First-principles data

formula, symmetry, theory, remark, result
thulium yttrium indium telluride Tm₂YIn₃Te₆, "C2/m, no. 12", HSE06, 4f levels left out, calculated band gap 0.23 eV
La2Ni2Zn, Immm, r²SCAN, -, unscreened plasma energy of free electrons 3.42 eV; least unscreened plasma energy over polarisations 2.69 eV; lowest plasmon 12.39 eV; sunlight absorbed by an opaque piece 40 %; daylight through a 10 nm film 20 %; width of hyperbolic range 0.00 eV
lithium mercury indium fluoride LiHgInF₆, "P4₂nm, no. 102", r²SCAN, -, electron density of states mass 0.55 m_e; effective density of conduction states at 300 K 1e+19 per cm³; distance to the next conduction band 1.24 eV; hole mass 2.4 m_e; hole density of states mass 17 m_e; effective density of valence states at 300 K 1.8e+21 per cm³
cesium potassium thallium chloride CsK₂TlCl₄, "P2/m, no. 10", r2SCAN+rVV10, -, volume 33.4 Å³/atom
potassium thallium uranium chloride KTlUCl₆, "P3̄1c, no. 163", r2SCAN+U, -, formation energy -1.95 eV/atom
MgCo2NiC, P4/mmm, r²SCAN, -, volume 10.9 Å³/atom
SrNi4In, F-43m, r²SCAN, -, nearest neighbours (Ni–Ni) 2.48 Å; nearest neighbours (Ni–In) 2.95 Å; nearest neighbours (Sr–Ni) 2.96 Å
gadolinium bismuth bromide GdBiBr₆, "C2, no. 5", r2SCAN+rVV10, -, mean Bader charge (Gd) 2.00 e; mean Bader charge (Bi) 1.52 e; mean Bader charge (Br) -0.59 e
ScTeSe₄, "C2/m, no. 12", r2SCAN+rVV10, -, mean Bader charge (Sc) 1.77 e; mean Bader charge (Te) 0.91 e; mean Bader charge (Se) -0.67 e
RhTiRuSe4, Cm, HSE06, -, calculated gap of one spin 0.42 eV
La2Pt4Ge3P, P-4m2, r²SCAN, -, resistivity times mean free path along worst axis 29.2 ×10⁻¹⁶ Ω m²
Pd2PtGe2, Cmc21, r²SCAN, -, states at the Fermi level 0.30 per eV per atom
YNiSn3, Pbcm, r²SCAN, -, "electrons per atom (filled shells, Y 4d) 2.2; band centre from the Fermi level (filled shells, Y 4d) -2.11 eV; electrons per atom (filled shells, Ni 3d) 8.9; band centre from the Fermi level (filled shells, Ni 3d) -2.02 eV; electrons per atom (filled shells, Sn 5s) 1.5; band centre from the Fermi level (filled shells, Sn 5s) -7.25 eV"
Tb2Ni5C3, P4/mbm, r²SCAN, -, reflectance (450 nm) 40 %; reflectance (550 nm) 44 %; reflectance (633 nm) 52 %; reflectance (650 nm) 53 %
BiWO4F, C2/m, r²SCAN, -, nearest neighbours (W–O) 1.75 Å; nearest neighbours (Bi–F) 2.18 Å
NbIrZn2, Pmmn, r²SCAN, -, permittivity at 633 nm (ε1) 6.6; permittivity at 633 nm (ε2) 27
CaKBO₃, "P6₃/mmc, no. 194", r2SCAN shifted to the HSE06 gap, -, refractive index at 589 nm (across c) 1.66; refractive index at 589 nm (along c) 1.64
yttrium copper sulfide Y₃CuS, "Pnma, no. 62", r²SCAN, -, colour CIELAB (L*) 73; colour CIELAB (a*) 0.00; colour CIELAB (b*) 14; colour CIELAB (C*) 14
scandium nickel copper silicide ScNiCuSi₂, "I4̄m2, no. 119", r²SCAN, -, reflectance (450 nm) 44 %; reflectance (550 nm) 43 %; reflectance (633 nm) 45 %; reflectance (650 nm) 45 %
RaPaO2N, P4/mmm, r²SCAN, -, electron effective mass 5.90 m_e
silver iridium oxide Ag₃IrO₄, "P4₁22, no. 91", r²SCAN, -, energy above hull 54 meV/atom; cohesive energy 3.79 eV/atom; density 8.91 g/cm³; formation energy with spin-orbit coupling -0.412 eV/atom
silver indium selenide AgIn₅Se₈, "C2, no. 5", r2SCAN+rVV10, -, "electrons per atom (filled shells, Ag 4d) 9.8; band centre from the valence band top (filled shells, Ag 4d) -2.99 eV; electrons per atom (filled shells, In 5s) 1.0; band centre from the valence band top (filled shells, In 5s) -6.27 eV; electrons per atom (filled shells, In 5p) 1.6; electrons per atom (filled shells, Se 4p) 4.5"
Hf-Fe-Ru compound Hf₂Fe₃Ru, "P6₃/mmc, no. 194", r²SCAN, -, unscreened plasma energy of free electrons 2.88 eV; least unscreened plasma energy over polarisations 2.48 eV; lowest plasmon 16.65 eV; sunlight absorbed by an opaque piece 40 %; daylight through a 10 nm film 16 %; width of hyperbolic range 0.00 eV
ordered In₀.₂₅Ga₀.₅Al₀.₂₅, "Pmmm, no. 47", r²SCAN, -, permittivity at 633 nm (ε1) -46; permittivity at 633 nm (ε2) 21
palladium gold telluride Pd₅AuTe, "P4/mmm, no. 123", r²SCAN, -, unscreened plasma energy of free electrons 4.95 eV; least unscreened plasma energy over polarisations 4.58 eV; lowest plasmon 22.16 eV; plasmonic quality −ε1/ε2 at 633 nm 0.38; sunlight absorbed by an opaque piece 35 %; daylight through a 10 nm film 24 %
ScCuSrTeSe₂, "Cmcm, no. 63", r2SCAN+rVV10, elastically unstable, elastic constant (C44) -16.7 GPa; elastic constant (C55) 31.1 GPa; elastic constant (C66) 39.9 GPa
lanthanum chromium telluride LaCrTe₃, "Pnma, no. 62", r2SCAN+rVV10, -, gap slope with pressure -11.7 meV/GPa; calculated gap slope with log volume 0.71 eV; calculated least direct gap slope with log volume 0.35 eV; log moment slope with log volume 0.54; hydrostatic bulk modulus 60.6 GPa
Mn-Au-Zn compound MnAuZn, "P6̄2m, no. 189", r²SCAN, -, mean Bader basin volume (Mn) 12.3 Å³; mean Bader basin volume (Au) 21.9 Å³; mean Bader basin volume (Zn) 13.6 Å³
Pd-Pt-Cu compound Pd₂PtCu₅, "I4/mmm, no. 139", r²SCAN, -, mean Bader basin volume (Pd) 15.3 Å³; mean Bader basin volume (Pt) 17.6 Å³; mean Bader basin volume (Cu) 11.0 Å³
lanthanum scandium germanide La₂ScGe₂, "P4/mbm, no. 127", r²SCAN, -, "electrons per atom (filled shells, La 5d) 2.2; band centre from the Fermi level (filled shells, La 5d) -1.87 eV; electrons per atom (filled shells, La 4f) 0.1; band centre from the Fermi level (filled shells, La 4f) -1.42 eV; electrons per atom (filled shells, Sc 3d) 1.6; band centre from the Fermi level (filled shells, Sc 3d) -1.25 eV"
Ba₅Nb₂O₁₁, "C2/c, no. 15", r²SCAN, -, r2SCAN gap without the coupling 3.16 eV
RhZnIn2, P63/mmc, r²SCAN, -, reflectance (450 nm) 48 %; reflectance (550 nm) 52 %; reflectance (633 nm) 50 %; reflectance (650 nm) 49 %